Ti2NiSi2 (P4/mbm)
functional: r2SCAN meta-GGA
mean density of states in a window of roughly ±0.4 eV centred on EF: 0.537 states/eV per atom
Voigt–Reuss–Hill shear modulus: 110.6 GPa
Hill Young's modulus EH: 273.0 GPa
elastic stiffness constant C11: 299.6 GPa
elastic stiffness constant C12: 98.35 GPa
elastic stiffness constant C13: 122.9 GPa

HfSn₂GeO₈ (001) (Immm), 10.0 Å film
functional: DFT (PBEsol)
ionisation energy: 6.92 eV

BaPtTe (P6₃/mmc), neutral Pt vacancy defect, 24-atom cell
functional: r2SCAN meta-GGA
average outward breathing displacement of the defect's nearest neighbours: -0.019 angstrom
displacement d_max of the most displaced host atom: 0.045 angstrom

palladium silicide (Pd₂Si) (P31m), Ga at the Si position (site 2 of 2), 1 in 9
functional: r2SCAN meta-GGA
ΔE_sub: -0.02 eV

γ-TiAl (P4/mmm), Sn substituting for Ti, 1 in 16
functional: HSE06 hybrid DFT
mean density of states in a window of roughly ±0.4 eV centred on EF: 0.539 states/eV per atom

FeCoSi (010) (Pnma), 5.6 Å film
functional: HISS
computed bandgap energy: 0.00 eV

Hf₂TiMo₉ (Immm)
functional: r2SCAN meta-GGA
isotropic aggregate VS: 2.802 km s⁻¹
ΘD (elastic): 368.3 K

LaCo₂Ga₅ (100) (Immm), 9.9 Å film
functional: r2SCAN meta-GGA
surface formation energy: 1.38 J/m^2